First-principles data

## barium lanthanum plutonium oxide (BaLaPuO₆) [P-31c]
DFT-r2SCAN results
formation enthalpy: -3.0 eV per atom

## Li3Pu2Cl8 [P-1]
DFT-r2SCAN results
formation enthalpy: -2.2 eV per atom